Calculated properties

Task: estimate the DFT-r2SCAN result for intermetallic Hf2Zn3 [Cmcm].
Answer: formation energy from the elements -0.24 eV/atom

Task: estimate the r2SCAN0 result for Mg2Cd3ZnSe6 (magnesium cadmium zinc selenide) [Cm].
Answer: calculated largest gap near EF 3.277 eV and calculated HOMO-LUMO energy gap ΔEHL 3.277 eV

Q: What does SOGGA give for the (100) face of Rb2PdH4 (rubidium palladium hydride) [I4/mmm] (film 12.0 angstroms in thickness) (remark: doubtful: it includes the strain energy of another functional's geometry)?
A: The surface energy is 0.21 J/m².

Q: What does DFT-HSE06 give for a neutral Ga vacancy defect (site 1 of 4) in intermetallic La2NiGa10 [I4/mmm] (26-atom simulation cell)?
A: The electronic density of states near the Fermi level (within about 0.4 eV) is 0.255 states/eV per atom.

Task: estimate the DFT-r2SCAN result for a La atom occupying an Y lattice site in intermetallic YAl6 [P4/nbm] (sublattice concentration 1/4).
Answer: electronic density of states near the Fermi level (within about 0.4 eV) 0.262 states/eV per atom

Task: estimate the DFT-HSE06 result for a neutral Li-on-Sn antisite (site 1 of 2) in NaLiSn2Br6 [R3] (30-atom cell).
Answer: calculated largest gap near EF 2.229 eV and calculated HOMO-LUMO energy gap ΔEHL 0.362 eV

Q: What does DFT-HSE06 give for the (001) face of YCuS2 (yttrium copper sulfide) [P2_12_12_1] (film 6.2 angstroms in thickness)?
A: The calculated band gap is 2.55 eV.

Q: What does r2SCAN+D3(BJ)-ATM+SOC give for the (001) surface of Sc3Se [Cmcm] (4.2 Å film)?
A: The surface energy is 1.71 J/m².